First-principles data

uncovered (110) face of molybdenum, surface Mo atom (bonded to 10 Mo, and to O, C and Cu of the adsorbate; level with the adsorbate-free surface's top heavy atom) beside the adsorbed product of the step Cu(acac)2 → Cu(acac)* + acac*, coverage 0.89 per nm² by PBEsol ΔSCF on r2SCAN+rVV10 geometries (remark: its lab check passed, but had no case like this; the product may have lower forms) → EB(Mo 3d5/2) (EF = 0, calibrated to one experimental line) 227.94 eV, XPS chemical shift of Mo 3d5/2 from the substrate component 0.05 eV
hydroxylated monoclinic HfO2(-111), with 2.3 terminal OH and 2.3 bridging OH per nm², surface O atom (bonded to 3 Hf, and to Hf of the adsorbate; 1.3 Å below the adsorbate-free surface's top heavy atom) beside the adsorbed product of the step O-Hf(NEtMe)3* → O-Hf(NEtMe)(NMeCHMe)* + HNEtMe (earlier: Hf(NEtMe)4 binds at O-H and loses NEtMe as HNEtMe), coverage 0.76 per nm² by HSE06 ΔSCF on r2SCAN+rVV10 geometries (remark: its lab check passed, but had no case like this; the product may have lower forms) → O 1s core-electron binding energy (CEBE) from the adsorbate-free substrate's vacuum level on a scale anchored to one measured line 535.48 eV, XPS chemical shift of O 1s from the substrate component 0.28 eV
O/NiAl(110) with 1.1 O atoms nm⁻² adsorbed on the originally clean surface, reaction 1/2 O2(g) → O(surface), 0.92 nm² cell by rev-vdW-DF2//r2SCAN+rVV10 (remark: r2SCAN+rVV10 missed its lab check) → avg. reaction energy, zero to current coverage -3.18 eV
reaction Ru(dmbd)(CO)3* + O* → Ru(CO)3* + CH3C(CH2)C(CH2)(CH3)O* on Ru(0001), dmbd: 2,3-dimethylbutadiene by optB88-vdW//rev-vdW-DF2 (remark: the same calculation in rev-vdW-DF2 missed its lab check; a ligand is bound by another atom than usual; only an estimate, as no saddle converged) → barrier height from the separately adsorbed reactants 2.43 eV
methyl-terminated amorphous SiO2 (model SiOCH, 2.8 Si-CH3 nm⁻² and 1.4 OH nm⁻²) with MoO2Br2 chemisorbed via O-H* + MoO2Br2 → O-MoO2Br* + HBr, reaction MoO2Br* + H2 → MoHOBr(OH)*, 1.45 nm² cell by ωB97M-V//r2SCAN+rVV10 (remark: not checked against measurements; one patch of a glass that a learned potential made; the slab may have a lower form) → energy barrier with respect to the adsorbed state 1.75 eV, saddle-point energy relative to the isolated reactants 1.68 eV, reaction energy from the separated reactants to the adsorbed products 0.39 eV
reaction AlH(N(CH3)2)2* → AlH(N(CH3)2)* + N(CH3)2* on Al-terminated γ-TiAl(110) by rev-vdW-DF2 (remark: this method missed its lab check) → transition-state energy relative to the adsorbed reactant 1.01 eV, apparent activation energy relative to the gas-phase reactant -1.85 eV
3-hexyne adsorbed on Si(100)-(2×1), with one H on each dimer atom, coverage 0.85 per nm², intact by r2SCAN+rVV10 (remark: at best metastable, as a reacted form is lower in r2SCAN+rVV10) → Bader charge on the adsorbate (net, positive for electron loss) -0.01 e, ΔE_vac on adsorption -0.09 eV
gaseous Cu(OH)(dmap)⁺, cation of: (1-dimethylamino-2-propoxo)(hydroxo)copper by ωB97M-V//ωB97X-D3(BJ) (remark: a ground state's spin is unsure; the ion is at best metastable) → multiplicity of the electronic ground state 3
low-density amorphous InGaZnO4 (4.75 g/cm³), Zn atom (bonded to 4 O; 3.24 Å from the defect) at an O vacancy holding two H (charge 0; as two H on metals; the missing O was bonded to 2 In, 1 Ga and 1 Zn; nearest metals In at 2.0 Å, Ga at 2.3 Å, In at 2.5 Å, Zn at 2.5 Å and Zn at 3.4 Å) by LAK on r2SCAN geometries (remark: such values missed their lab check; a learned potential made the glass) → ⁶⁷Zn C_Q -18.9 MHz
6-atom Ti cluster on the bare α-Al2O3(0001) surface, lowest heaped or upright form by r2SCAN+rVV10 (remark: the program warned about an electronic state) → shortest intracluster Ti–Ti distance 2.59 angstrom, minimum distance to surface O atoms 2.11 angstrom, net spin magnetisation of the cluster by Hirshfeld partitioning 3.3 μ_B, E_adh (vs. isolated cluster at its as-adsorbed geometry, positive if bound) 14.74 eV
wet-chemical oxidation of the Ge-Si bond in native-oxide-capped SiGe (Ge(OSiH3)2(SiH3)-SiH3 cluster) by aqueous PAA (peracetic acid), 3 further explicit waters, etchant at 1 mol/L, multistep oxidation by ωB97M-V/SMD//B3LYP-D4 (remark: this method missed its lab check; the change with temperature is unreliable; ωB97M-V's barriers for Ge and SiGe are far above those from measured etch rates) → effective activation Gibbs energy at 80 °C (maximum rise above the lowest preceding minimum, reactants included) 94.1 kJ/mol, lg(k/s⁻¹) per bond from Eyring theory at 80 °C and c(etchant) = 1 mol/L -1.0
CrB-type ZrAl (Cmcm), r2SCAN structure, axes a < c < b by r2SCAN + Boltzmann transport with a constant mean free path (remark: this method missed its lab check; so anisotropic that a polycrystal's value can lie far from the mean) → nH(295 K) from the magnitude of the mean Hall coefficient 1.27 ×10²² cm⁻³, Hall mobility μH at 295 K per nanometer of mean free path 3.77 cm²/(V s)
CH3NHC(ads) → CH3NC(ads) + H(ads) on the Rh(111) surface by harmonic transition-state theory on RPBE//rev-vdW-DF2 → log10 of the forward rate coefficient in s⁻¹ at 200 °C -0.9, log10 of the forward rate coefficient in s⁻¹ at 300 °C 1.5, log10 of the forward rate coefficient in s⁻¹ at 400 °C 3.2, log10 kb (s⁻¹ per site, unit coverages) at 300 °C 2.2
a free-standing (110) film of 6 cation layers cut from tetragonal (P42/nmc) Hf0.5Zr0.5O2, indexed on a 3.6 × 3.6 × 5.2 Å cell, Hf and Zr in alternate planes, with 1 × (3 O replaced by 2 N) on each face per 26 Å² cell by one-shot HSE06 on r2SCAN+rVV10 orbitals and geometries (remark: not checked against measurements; the film left that phase as it relaxed, and what it became depends on the search; the k-mesh can miss a band edge) → ionisation energy on the higher-vacuum-level side 7.55 eV, lower of the two faces' vacuum levels minus the valence band edge energy 7.50 eV, electron affinity (EA) at the higher-vacuum-level face 3.00 eV, EEA on the low-vacuum-level side of the slab 2.96 eV, calculated band gap (counting any surface states) 4.55 eV
(2×2) phase of fcc-site O on Ir(111) at 1/4 ML coverage, surface Ir atom (bonded to 9 Ir, and to C of the adsorbate; 1.1 Å below the adsorbate-free surface's top heavy atom) beside reacted COS (split into CO (on Ir) and S (on Ir)), coverage 0.98 per nm² by PBEsol ΔSCF on r2SCAN+rVV10 geometries (remark: its lab check passed, but had no case like this; other products may be lower) → EB(Ir 4f7/2) (EF = 0, calibrated to one experimental line) 60.88 eV, XPS chemical shift of Ir 4f7/2 from the substrate component 0.07 eV
the reaction Si3H8* + Br* → SiH3SiH2SiH2* + HBr* on Si-terminated Mo3Si(110) by harmonic transition-state theory on r2SCAN+rVV10//rev-vdW-DF2 (remark: the same calculation in rev-vdW-DF2 missed its lab check on barriers; an adsorbate has partly split) → log10 kb (s⁻¹ per site, unit coverages) at 300 °C 10.5
dipolar dissociation (DD) channel e⁻ + GaBr3 → Br⁻ + [GaBr2]⁺ + e⁻ (gas phase) by CCSD(T)//ωB97X-D3(BJ) (remark: not checked against measurements) → thermochemical threshold Eth(0 K) 8.05 eV
Cl2Cu4La5O4P4 (I4/mmm), r2SCAN structure by r2SCAN + SOC + Boltzmann transport with a constant mean free path (remark: the same calculation in r2SCAN missed its lab check; a component's sign depends on the scattering that is assumed; may not be converged; so anisotropic that a polycrystal's value can lie far from the mean; numerically unsure, as it hardly conducts in one direction) → 295 K ordinary Hall coeff. (low field, B along a, − for electrons, + for holes) 38.3 ×10⁻¹⁰ m³/C, ordinary Hall resistivity per unit field ρH/B at 295 K for weak B along c (negative for electron-like conduction) 3.89 ×10⁻¹⁰ m³/C, direction-averaged initial slope dρ_H/dB of the ordinary Hall resistivity at 295 K (negative if electron-like) 26.8 ×10⁻¹⁰ m³/C